Within r2SCAN+SOC, Sc3BiSbTe in C2/c (remark: doubtful: it includes the strain energy of another functional's geometry) is found to have an enthalpy of mixing ΔH_mix from the Immm end members Sc3Sb2Te and Sc3Bi2Te of -0.420 meV atom⁻¹.